Simulation summary

DFT-PBEsol predicts that Cl₂FrK in R3̄m has an elastic constant C33 of 24.10 GPa, an elastic constant C44 of 12.30 GPa, a Poisson's ratio (Hill average) of 0.291, a longitudinal speed of sound in a polycrystal of 2.623 km/s, a transverse speed of sound in a polycrystal of 1.424 km/s and an elastic Debye temperature of 142.5 K.
PET-MAD-S 1.6 (machine-learned potential) predicts that HfN₄Nb₂Zr in P3m1 has a shear modulus (Hill average) of 176.8 GPa, a Young's modulus (Hill average) of 426.2 GPa, an elastic constant C11 of 488.1 GPa, an elastic constant C12 of 143.8 GPa, an elastic constant C13 of 91.05 GPa and an elastic constant C33 of 544.5 GPa.
DFT-HSE06 predicts that Ca₂LaO₆Ta in C2/m has an energy of formation of -3.17 eV per atom.
DFT-PBEsol predicts that Ge substituting for Sb (site 4 of 4) in In5Al3As4Sb4 in R3m (1 in 12) (remark: doubtful: it relaxed to a cell whose proportions differ from the given one's by over 8%) has a substitution energy of 0.65 eV.
DFT-PBEsol gives Zn substituting for Ga (next to 1 P and 3 Sb) in Ga4Al2P3Sb3 in Pm (1 in 8) a substitution energy of 0.31 eV.
MACE-MPA-0 (machine-learned potential) gives a neutral Cu vacancy in Sc4Pt2AgCu in R-3m (32-atom cell, from the pure elements) a defect formation energy of 0.55 eV.
DFT-HSE06 predicts that the La₂MgZn (110) surface in Fm3̄m (thickness t = 10.7 Å) has a density of states within about 0.2 eV of the Fermi level of 0.780 states/eV per atom.
DFT-PBEsol gives the CoY₃ (100) surface in Pnma (thickness t = 6.9 Å) a mean distance to the nearest neighbour of 2.647 Å, a distance between the film's outermost nuclei of 5.595 Å and a shortest distance between two atoms of 2.535 Å.